First-principles data

r²SCAN run on scandium silicide (ScSi2) [Cmcm] finished: mass per unit volume = 3.327 g/cm^3, nearest-neighbor distance averaged over all atoms = 2.571 Å, lattice parameter along the a axis = 3.740 Å, lattice parameter c = 3.669 Å, average distance from the Sc site to its 10 nearest neighbors = 2.818 Å
HSE12s run on yttrium silver gallium sulfide (YAg2GaS4) [I-4] (remark: without LO-TO splitting) finished: maximum zone-center phonon frequency (no LO-TO splitting) = 356 cm-1